Simulation summary

## w-aluminum nitride, ε_biax = -2.4% in the (0001) plane
AM05 results
frequency of the lowest Γ-point optical mode (negative values denote imaginary frequencies): 223.3 cm-1

## WSiC2 [P3m1]
SCAN results
remark: doubtful: it includes the strain energy of another functional's geometry
formation enthalpy: 0.31 eV atom⁻¹